Simulation summary

Zn2RhO4 in Imma, No. 74
functional: r2SCAN
mass of zinc liberated in step 1 relative to initial sample mass: 43.9 %